tetragonal DyPt2Ge2 in P4/nmm, (1 0 0) surface plane, DyPt2Ge2-terminated, with DyPt2Ge2 beneath
functional: r²SCAN
surface formation energy: 1.08 J/m²

4H-silicon carbide, defect pair of a Ge substitutional on Si and a Mg substitutional on Si
functional: r²SCAN
(+1/0) donor level above the valence band: 0.03 eV
(0/-1) acceptor level above the valence band: 0.44 eV
(-1/-2) double acceptor level above the valence band: 0.93 eV

Ag$_{3}$P$_{11}$ in Cm, O substitutional on P, at (0.81, 0, 0.04) on Wyckoff site 2a, growth optimized to form this defect
functional: r²SCAN with HSE06 band edges
ΔH$_{f}$ (E$_{F}$ = E$_{VBM}$ + E$_{g}$/2): 1.75 eV

HfTi$_{5}$C$_{5}$ (0 1 0) surface in C2/m, HfTi$_{5}$C$_{5}$ termination above HfTi$_{5}$C$_{5}$
functional: r²SCAN
surface formation energy: 1.72 J/m²

MgHg2S3 in Imm2, S on Hg's site
functional: HSE06
remark: further charges may be stable
(+3/+2) triple donor level above the valence band: 0.03 eV
(+3/+2) triple donor level below the conduction band: 1.51 eV
(+2/+1) double donor level above the valence band: 0.25 eV
(+2/+1) double donor level below the conduction band: 1.29 eV
(+1/0) donor level above the valence band: 0.78 eV
(+1/0) donor level below the conduction band: 0.76 eV

yttrium sesquicarbide (1 0 0) surface in I$\bar{4}$3d, a half-occupied layer of C termination above Y$_{2}$C
functional: r²SCAN
direction-averaged surface stress (tensile positive): -0.5 N/m

RhTaO$_{4}$ (1 1 0) surface in I4$_{1}$md, 2 O termination above RhTa, from the bulk band edges
functional: HSE06
EA: 5.05 eV

alumina in C2/m, V$_{Al}$-mediated Si$_{Al}$ diffusion, θ-phase, doubly negative
functional: HSE06
migration barrier E$_{m}$ in the [0 1 0] direction: 3.54 eV
highest transition state energy for dopant hopping: 3.54 eV

Ga$_{2}$TeS$_{2}$ in I4$_{1}$md, interstitial S, at the chemical potential limit most favorable to the defect
functional: r²SCAN+rVV10 with HSE06 band edges
E$_{form}$ at the VBM (q = +2): 0.83 eV
E$_{form}$ at the VBM (q = +1): 0.78 eV
E$_{form}$ at the VBM (q = 0): 1.18 eV
E$_{form}$ at the VBM (q = -1): 3.80 eV
E$_{form}$ at the VBM (q = -2): 6.14 eV

ferroelectric orthorhombic zirconia, P substitutional on O, 4a site at (0.13, 0.43, 0.36)
functional: r²SCAN with HSE06 band edges
remark: further charges may be stable
free-to-bound emission linewidth at 300 K (hole capture in charge state -1): 0.60 eV

Cu2CdGeTe3S in Cm, S vacancy, in the growth that favours it most
functional: r²SCAN+rVV10 with HSE06 band edges
remark: further charges may be stable
ΔH$_{f}$ (E$_{F}$ = E$_{VBM}$ + E$_{g}$/2): 1.56 eV

ordered Mg$_{0.25}$Zn$_{0.75}$S in I$\bar{4}$2m, Mg vacancy
functional: r²SCAN with HSE06 band edges
remark: further charges may be stable
spectral width of the emission at T = 300 K (e⁻ capture, initial q = -1): 0.38 eV